First-principles data

crystal & space group & system & functional & remark & result \\
\hline
tetragonal HfTiRh$_6$ & P4/mmm, no. 123 & (001) in-plane biaxial strain of +2.4% & HSE06 hybrid DFT & - & density of states within about 0.2 eV of the Fermi level 0.664 states/eV per atom; energy relative to the unstrained cell 18.29 meV/atom; mean in-plane stress, positive in tension 8.015 GPa \\
CeCu2Sn2 & I4/mmm & - & DFT (PBEsol) & - & spin polarisation near the Fermi level 85.42 %; largest spin moment on one atom 0.667 μB \\
rhombohedral Pd$_2$NiSn$_4$ & R$\bar{3}$m, no. 166 & - & r²SCAN+rVV10 & - & density of states within about 0.2 eV of the Fermi level 0.342 states/eV per atom \\
rhombohedral Sb$_4$Se$_3$ & R$\bar{3}$m, no. 166 & (0001) in-plane biaxial strain of +1.5% & B1WC & doubtful: the k-points may have missed a band edge, or a crossing of bands & computed band gap 0.4 eV \\
Eu2PBr & R-3m & - & BEEF-vdW & - & mean Fermi velocity 0.495 10⁵ m/s; spin polarisation near the Fermi level 98.20 %; largest spin moment on one atom 6.616 μB \\
Ti3FeAl4 & P4/mmm & - & MACE-MPA-0 (machine-learned potential) & - & formation energy -0.4 eV per atom \\
tetragonal YFeGa & P4/nmm, no. 129 & (110) in-plane biaxial strain of +2% & r2SCAN meta-GGA & - & density of states within about 0.2 eV of the Fermi level 0.580 states/eV per atom; energy relative to the unstrained cell 7.725 meV/atom; mean in-plane stress, positive in tension 3.349 GPa \\
tetragonal Cr$_5$Ir & P4/mmm, no. 123 & (001) biaxial strain, ε$_∥$ = +3%, ε$_⊥$ = 0 & r2SCAN meta-GGA & doubtful & magnetic moment 0.5 μB per atom \\
Co3Cu3Sn2 & Pm & - & DFT (PBEsol) & - & volume 13 Å³ per atom \\
Pd3In2Sn3 & R-3m & - & WC & - & volume 20 Å³ per atom \\
GdVO4 & I41/amd & -1.6% uniaxial strain along [001] & DFT (PBEsol) & - & largest spin moment on one atom 6.783 μB; energy relative to the unstrained cell 3.059 meV/atom; uniaxial stress, positive in tension -4.375 GPa \\
tetragonal La$_3$Pd$_2$ & I4/mmm, no. 139 & - & DFT (PBEsol) & without LO-TO splitting & highest zone-center phonon 114 cm⁻¹ \\
monoclinic Rh$_8$AgAu & P2/m, no. 10 & - & r2SCAN meta-GGA & - & density of states within about 0.2 eV of the Fermi level 1.214 states/eV per atom; shear modulus (Hill average) 106.3 GPa; Young's modulus (Hill average) 277.2 GPa; Poisson's ratio (Hill average) 0.303; longitudinal speed of sound in a polycrystal 5.383 km/s; transverse speed of sound in a polycrystal 2.859 km/s \\
triclinic C$_{16}$H$_4$Br$_4$N$_4$ & P$\bar{1}$, no. 2 & (100) in-plane biaxial strain of +2.4% & HSEsol & - & computed band gap 2.3 eV \\
monoclinic HfNbO₄ & C2/m & - & r2SCAN meta-GGA & - & density of states within about 0.4 eV of the Fermi level 0.305 states/eV per atom \\
orthorhombic Cu$_2$ZrTe$_3$ & Imm2, no. 44 & P = 2 GPa & r2SCAN meta-GGA & - & volume 28 Å³ per atom \\